We ran r2SCAN+D3(BJ) on tetragonal Li2Mg3As2Te in P4/mmm, no. 123 and found that its density of states within about 0.2 eV of the Fermi energy is 0.236 states/eV per atom. We ran revPBE on a two-dimensional structure of tantalum ditelluride (TaTe2) (at the lattice parameters of PtTe2) and found that its density of states within about 0.2 eV of the Fermi energy is 0.796 states/eV per atom. When monoclinic SnZnSi2O6 in C2/c, no. 15 ((100) biaxial strain, ε = +2.25%) is calculated with DFT (r2SCAN), the E_strain is 4.477 meV atom⁻¹ and the mean in-plane stress (negative in compression) is 2.633 GPa. When trigonal ordered In0.25Ga0.75Te in P3m1, no. 156 (ε_[1-100] = +1%, uniaxial) is calculated with PBE+D3(BJ), the average volume per atom is 31.3 Å^3/atom.